Compound  Method  Adsorption energy of the last O atoms [eV]  Mean O adsorption energy [eV]
O/Pt(111) after exposure to 1000 L of O₂ at 250 K  PET-MAD (a learned potential)  -0.794  -1.47
O/V(110) after exposure to 1000 L of O₂ at 250 K  r²SCAN (VASP)  -2.68  -4.55
oxygen on Zr(0001), after 3 L of O2 at 350 K  the mean of r²SCAN and BEEF-vdW  -5.96  -6.00
O/Ru(0001) after exposure to 3 L of O₂ at 300 K  the mean of r²SCAN and BEEF-vdW  -2.26  -2.71
surface oxygen on a monolayer Ru film on Pt(111) after 3 × 10⁻⁶ Torr·s of O₂ at 350 K  the mean of r²SCAN and BEEF-vdW  -2.62  -3.02
O/Mo(110) after exposure to 30 L of O₂ at 300 K  the mean of r²SCAN and BEEF-vdW  -3.22  -3.82
oxygen on a monolayer of Pt on Ir(111), after 3 L of O2 at 350 K  the mean of r²SCAN and BEEF-vdW  -0.636  -0.567
surface oxygen on a monolayer Rh film on Ir(111) after 50 × 10⁻⁶ Torr·s of O₂ at 450 K  r²SCAN (VASP)  -1.69  -1.92